Computed values

two-atom system of uncharged Ta and Hg in free space, lowest electronic state found, relative to the separate atoms / scalar-relativistic MP2 (remark: not checked against measurements) / interaction energy (0.9 Å apart): 520.7 eV / interaction energy (1 Å apart): 319.3 eV / interaction energy (1.1 Å apart): 200.5 eV